Task: estimate the PET-OMAD-S (machine-learned potential) result for Au substituting for Pd in PtPdSi (F-43m) (1 in 8).
Answer: ΔE_sub 1.36 eV

Q: What does PBE give for the Ga(Si) defect (site 1 of 2) in alpha-silicon nitride (P31c, trigonal) (on 1 of 12 sublattice sites)?
A: The ΔE_sub is 3.76 eV.

Task: estimate the LDA result for the Cl(C) defect in Zr₅C₂N₃ (R3̄m, rhombohedral) (on 1 of 8 sublattice sites) (remark: doubtful: it includes the strain energy of another functional's geometry).
Answer: ΔE_sub 0.99 eV

Task: estimate the PET-MAD-S 1.6 (machine-learned potential) result for the P(Si) defect (next to 1 Si and 3 Sn) in SnSi₂ (P3̄m1, trigonal) (on 1 of 16 sublattice sites).
Answer: ΔE_sub -0.25 eV

Task: estimate the PET-MAD-S 1.6 (machine-learned potential) result for the P(As) defect in tetragonal Zn₂BaAs₂ (on 1 of 10 sublattice sites).
Answer: ΔE_sub -0.03 eV

Task: estimate the PBEsol result for the Hg(Al) defect (next to 2 P and 2 Sb) in Al₃PSb₂ (Cm, monoclinic) (on 1 of 15 sublattice sites) (remark: doubtful).
Answer: ΔE_sub 1.09 eV

Q: What does rev-vdW-DF2 give for the N(C) defect (next to 4 Si) in WSiC₂ (P3m1, trigonal) (on 1 of 16 sublattice sites) (remark: doubtful: it includes the strain energy of another functional's geometry)?
A: The ΔE_sub is -1.56 eV.

Task: estimate the PBE+D3(BJ) result for the As(Se) defect in GaInSeTe (R3m, rhombohedral) (biaxially strained by -2.4% in the ordered crystal's own (0001) plane, 1 out of 7).
Answer: ΔE_sub 1.36 eV

Task: estimate the SevenNet-l3i5 (machine-learned potential) result for Fe substituting for Ru in RuCo3GeSi3 (R3) (1 in 4).
Answer: ΔE_sub 0.13 eV

Task: estimate the optB88-vdW result for the In(Sn) defect in WSnTe₄ (P6̄m2, hexagonal) (on 1 of 4 sublattice sites) (remark: doubtful: it includes the strain energy of another functional's geometry).
Answer: ΔE_sub -0.18 eV

Task: estimate the PBE+D3(BJ) result for the Br(Te) defect (site 3 of 9) in Bi₂Sb₄Te₉ (P1, triclinic) (on 1 of 18 sublattice sites).
Answer: ΔE_sub -0.40 eV

Q: What does r2SCAN+D3(BJ) give for the Pb(Ga) defect in GaIn₃Se₃S (P3m1, trigonal) (on 1 of 4 sublattice sites)?
A: The ΔE_sub is 1.40 eV.